Calculated properties

Sc3VO6 in R-3 by r2SCAN => highest spin moment of any atom 1.628 μ_B
Bi₃SbTe₂ in C2/c, monoclinic by SevenNet-0 (machine-learned potential) (remark: doubtful: it relaxed to a cell whose proportions differ from the given one's by over 8%) => lowest zone-center optical phonon frequency (negative if imaginary) -43.31 cm-1
La₄CuZn in P4/mmm, tetragonal, (110) surface, 5.2 Å film by r2SCAN+SOC (remark: doubtful: it includes the strain energy of another functional's geometry) => surface formation energy 0.79 J m⁻²
PtAg in Pmmn, (010) surface, 9.4 Å film by PBEsol => average nearest-neighbor distance 2.733 Å, film thickness measured between the outermost atomic centers 7.274 Å, shortest interatomic distance 2.692 Å